Calculated properties

## Th3Si4 (Immm), (112)-oriented surface
DFT-r2SCAN results
surface formation energy: 1.09 J/m2

## Fe5Si2B (I4/mcm), (112)-oriented surface
DFT-r2SCAN results
surface formation energy: 1.99 J/m2